Calculated properties

When an ordered monolayer of the thiol C18H38S (R-SH → RS* + ½ H2, R = octadecyl) on clean Cu(111) is calculated with rev-vdW-DF2 (remark: this kind of calculation missed its lab check; without the metal adatoms that real thiolates bind), the SAM packing density with the lowest energy per adsorbate (3.64 vs 4.55 vs 5.21) is 3.64 molecules/nm².